## wurtzite gallium nitride (P63mc, hexagonal), Ga-on-N antisite, charge +2, spin 1, about C3v symmetry, nucleus: Ga with 4 Ga at 2.37 to 2.59 Å, part of the defect and with the most spin
PBEsol on HSE06 geometries results
remark: the isotropic part lacks core polarization
A_iso(⁶⁹Ga): -65.2 MHz
axial hyperfine coupling constant b of ⁶⁹Ga (with A∥ = a + 2b): -70.2 MHz